Simulation summary

When Zr2(PO4)3 (Pbcn) is calculated with r2SCAN meta-GGA, the nearest neighbours (P–O) is 1.52 Å and the nearest neighbours (Zr–O) is 2.05 Å.
When MoCrPd6 (P4/mmm) is calculated with r2SCAN meta-GGA, the nearest neighbours (Mo–Pd) is 2.73 Å, the nearest neighbours (Pd–Pd) is 2.73 Å and the nearest neighbours (Cr–Pd) is 2.76 Å.
We ran r²SCAN+U on Zn4Mn5Te3O18 (C2/c) and found that its nearest neighbours (Te–O) is 1.90 Å, its nearest neighbours (Zn–O) is 1.90 Å and its nearest neighbours (Mn–O) is 2.03 Å.
When MgHfRhIr (F-43m) is calculated with r2SCAN meta-GGA, the nearest neighbours (Hf–Rh) is 2.75 Å, the nearest neighbours (Mg–Ir) is 2.75 Å and the nearest neighbours (Mg–Rh) is 2.75 Å.
We ran r2SCAN meta-GGA on BaSrSn (Pnma) and found that its nearest neighbours (Sr–Sn) is 3.39 Å and its nearest neighbours (Ba–Sn) is 3.62 Å.
When Ti6IrAu (Pm-3) is calculated with r2SCAN meta-GGA, the nearest neighbours (Ti–Ti) is 2.49 Å, the nearest neighbours (Ti–Ir) is 2.82 Å and the nearest neighbours (Ti–Au) is 2.83 Å.
We ran r2SCAN meta-GGA on ZnIn2Sn (P4/mmm) and found that its nearest neighbours (In–In) is 3.06 Å and its nearest neighbours (Zn–Sn) is 3.06 Å.
When Sc2HfRh5Si2 (P4/mbm) is calculated with r2SCAN meta-GGA, the nearest neighbours (Rh–Si) is 2.38 Å, the nearest neighbours (Sc–Si) is 2.71 Å and the nearest neighbours (Hf–Rh) is 2.75 Å.
We ran r²SCAN+U on Na4CrO4 (P-1) and found that its nearest neighbours (Cr–O) is 1.76 Å and its nearest neighbours (Na–O) is 2.28 Å.
We ran r2SCAN meta-GGA on MnIrZn2 (P4/mmm) and found that its nearest neighbours (Ir–Zn) is 2.69 Å and its nearest neighbours (Mn–Zn) is 2.69 Å.
When GdHIBr (P63mc) is calculated with r²SCAN+rVV10, the nearest neighbours (Gd–H) is 2.28 Å, the nearest neighbours (Gd–Br) is 2.96 Å and the nearest neighbours (H–I) is 3.11 Å.
When VMnGaC (P-3m1) is calculated with r2SCAN meta-GGA, the nearest neighbours (Mn–C) is 1.98 Å, the nearest neighbours (V–C) is 2.01 Å and the nearest neighbours (Mn–Ga) is 2.67 Å.
We ran r2SCAN meta-GGA on Ti8FeNi3 (P4/mmm) and found that its nearest neighbours (Ti–Fe) is 2.56 Å and its nearest neighbours (Ti–Ni) is 2.60 Å.
When Pd5ZnSi (P4/mmm) is calculated with r2SCAN meta-GGA, the nearest neighbours (Pd–Si) is 2.43 Å, the nearest neighbours (Pd–Pd) is 2.76 Å and the nearest neighbours (Pd–Zn) is 2.76 Å.
When Cs2ZnMnCl6 (Fm-3m) is calculated with r²SCAN+U+rVV10, the nearest neighbours (Zn–Cl) is 2.48 Å, the nearest neighbours (Mn–Cl) is 2.55 Å and the nearest neighbours (Cs–Cl) is 3.56 Å.
When hcp Sc (P63/mmc) is calculated with r2SCAN meta-GGA, the nearest neighbours (Sc–Sc) is 3.27 Å.